Crystal & Symmetry & Functional & Result \\
\hline
K3NaCr2Br9 & P-3m1 & r²SCAN+U+rVV10 & magnitude of e²qQ/h at the Cr site 19.4 MHz; frequency of the uppermost Cr NQR line 9.68 MHz \\
MgCoIn4 & I4/mcm & r2SCAN & magnitude of e²qQ/h at the Co site 55.5 MHz; frequency of the uppermost Co NQR line 11.9 MHz; principal EFG component V_zz at the In site -10.2 ×10²¹ V/m²; In-site field-gradient asymmetry parameter 0.75; magnitude of e²qQ/h at the In site 190 MHz; frequency of the uppermost In NQR line 30.2 MHz \\
Sc2NiCu3 & R-3m & r2SCAN & magnitude of e²qQ/h at the Ni site 6.52 MHz; frequency of the uppermost Ni NQR line 3.26 MHz; principal EFG component V_zz at the Cu site -3.59 ×10²¹ V/m²; Cu-site field-gradient asymmetry parameter 0.02; magnitude of e²qQ/h at the Cu site 19.1 MHz; frequency of the uppermost Cu NQR line 9.56 MHz \\
Mg2BeCl6 & C2/c & r²SCAN+rVV10 & magnitude of e²qQ/h at the Be site 0.072 MHz; frequency of the uppermost Be NQR line 0.037 MHz \\
KNbWO6 & Ima2 & r2SCAN & magnitude of e²qQ/h at the Nb site 36.7 MHz; frequency of the uppermost Nb NQR line 5.83 MHz; principal EFG component V_zz at the W site 32.7 ×10²¹ V/m²; W-site field-gradient asymmetry parameter 0.02 \\
Sr3InGaSn2 & Imm2 & r2SCAN & magnitude of e²qQ/h at the Ga site 9.84 MHz; frequency of the uppermost Ga NQR line 4.93 MHz \\
ScZrSe3 & C2/m & r2SCAN & magnitude of e²qQ/h at the Zr site 12.9 MHz; frequency of the uppermost Zr NQR line 3.81 MHz \\
LiBaPuS3 & Cmcm & r2SCAN & magnitude of e²qQ/h at the Ba site 10.0 MHz; frequency of the uppermost Ba NQR line 5.18 MHz \\
La2CoNi & R3m & r²SCAN+rVV10 & magnitude of e²qQ/h at the Ni site 4.27 MHz; frequency of the uppermost Ni NQR line 2.13 MHz \\
Ca2Zn2I & P63/mmc & r²SCAN+rVV10 & magnitude of e²qQ/h at the Zn site 10.7 MHz; frequency of the uppermost Zn NQR line 3.22 MHz; principal EFG component V_zz at the I site 3.90 ×10²¹ V/m²; I-site field-gradient asymmetry parameter 0.00; magnitude of e²qQ/h at the I site 64.8 MHz; frequency of the uppermost I NQR line 19.4 MHz \\
NiPdPt & Cmcm & r2SCAN & magnitude of e²qQ/h at the Pd site 28.2 MHz; frequency of the uppermost Pd NQR line 8.45 MHz \\
KLiSnBr6 & P-31c & r²SCAN+rVV10 & magnitude of e²qQ/h at the Li site 0.0079 MHz; frequency of the uppermost Li NQR line 0.0039 MHz; principal EFG component V_zz at the Sn site -0.46 ×10²¹ V/m²; Sn-site field-gradient asymmetry parameter 0.00; principal EFG component V_zz at the Br site 37.7 ×10²¹ V/m²; Br-site field-gradient asymmetry parameter 0.20 \\
K3La3CeSe8 & R-3m & r²SCAN+rVV10 & magnitude of e²qQ/h at the La site 27.4 MHz; frequency of the uppermost La NQR line 5.81 MHz; principal EFG component V_zz at the Ce site 6.08 ×10²¹ V/m²; Ce-site field-gradient asymmetry parameter 0.00 \\
Ca2NiGa7 & P-4m2 & r2SCAN & magnitude of e²qQ/h at the Ni site 2.53 MHz; frequency of the uppermost Ni NQR line 1.27 MHz \\
Ba2UMoO6 & Fm-3m & r²SCAN+U & magnitude of e²qQ/h at the Mo site 0.019 MHz; frequency of the uppermost Mo NQR line 0.006 MHz; principal EFG component V_zz at the O site 1.82 ×10²¹ V/m²; O-site field-gradient asymmetry parameter 0.00; magnitude of e²qQ/h at the O site 1.13 MHz; frequency of the uppermost O NQR line 0.338 MHz \\
MgBeS2 & I-42d & r2SCAN & magnitude of e²qQ/h at the Be site 0.041 MHz; frequency of the uppermost Be NQR line 0.020 MHz; principal EFG component V_zz at the S site -2.87 ×10²¹ V/m²; S-site field-gradient asymmetry parameter 0.78; magnitude of e²qQ/h at the S site 4.82 MHz; frequency of the uppermost S NQR line 2.64 MHz \\